Calculated properties

monoclinic B$_{2}$Pd$_{3}$Rh in C2/m; r²SCAN; N_4d(E$_{F}$) of Rh in states/(eV·Rh atom): 0.33; N_4d(E$_{F}$) of Pd in states/(eV·Pd atom): 0.22; N_2p(E$_{F}$) of B in states/(eV·B atom): 0.13
rhombohedral Ca$_{2}$InRh$_{3}$ in R$\bar{3}$m; r²SCAN; Rh 4d electron count per atom (filled states): 8.6; mean energy of the filled rhodium 4d states measured from the Fermi level: -1.93 eV; In 5s electron count per atom (filled states): 1.3; mean energy of the filled indium 5s states measured from the Fermi level: -6.38 eV; In 5p electron count per atom (filled states): 2.4; mean energy of the filled indium 5p states measured from the Fermi level: -2.78 eV
tetragonal AgAt$_{2}$Tl in I4/mcm; r2SCAN shifted to the HSE06 gap with spin–orbit coupling; refractive index at 589 nm (E ⊥ c): 3.48; real part of the refractive index for E ∥ c at 589 nm: 3.59
monoclinic As$_{3}$CaFe$_{5}$ in P2$_{1}$/m; r²SCAN; interband part of Im ε(ω) at a photon energy of 3 eV: 10; interband part of Im ε(ω) at a photon energy of 5 eV: 8.1
orthorhombic AlBCs$_{2}$S$_{4}$ in Fddd; r2SCAN+rVV10; zz component of the S electric-field-gradient tensor in its principal axis system: 9.96 ×10²¹ V/m²; (V$_{xx}$ − V$_{yy}$)/V$_{zz}$ at the S site: 0.67; absolute value of the nuclear quadrupole coupling constant of sulfur: 16.7 MHz; highest S NQR frequency: 8.96 MHz
cubic RhSb$_{3}$ (rhodium triantimonide) in Im$\bar{3}$; r²SCAN; interband part of Im ε(ω) at a photon energy of 0.5 eV: 3.2; interband part of Im ε(ω) at a photon energy of 0.75 eV: 2.7; interband part of Im ε(ω) at a photon energy of 1 eV: 2.9; interband part of Im ε(ω) at a photon energy of 1.25 eV: 5.0; interband part of Im ε(ω) at a photon energy of 1.5 eV: 10; interband part of Im ε(ω) at a photon energy of 2 eV: 30
trigonal Ir$_{2}$MgSi$_{2}$Zn$_{3}$ in P3m1; r²SCAN; unscreened intraband plasma energy: 5.50 eV; smallest principal value of unscreened ħω_p: 1.59 eV; energy of the lowest plasmon mode: 17.91 eV; solar absorptance α$_{s}$ (opaque): 50 %; T$_{lum}$ (film thickness 10 nm): 37 %; width of the hyperbolic region: 0.43 eV
monoclinic Ba$_{4}$I$_{4}$Pt in C2/m; r2SCAN+rVV10; average atomic basin volume of barium from Bader analysis: 30.4 Å^3; average atomic basin volume of platinum from Bader analysis: 47.3 Å^3; average atomic basin volume of iodine from Bader analysis: 55.7 Å^3
NbWMo3 in C2/m; r²SCAN; Fermi-level density of states: 0.47 per eV per atom
orthorhombic Ir$_{7}$Nb$_{5}$ in Pmm2; r²SCAN; CIELAB lightness L*: 81; a*: 1; colour coordinate b*: 1; chroma C*: 1
BaCu3 in P63/mmc; r²SCAN; Fermi-level density of states: 0.46 per eV per atom
tetragonal LaRu$_{2}$Sn$_{2}$ in I4/mmm; r²SCAN; absorption cross section per unit volume of a small sphere in water from 400 to 700 nm: 17 μm²/μm³; absorption cross section per unit volume of a small sphere in water from 700 to 1350 nm: 6.6 μm²/μm³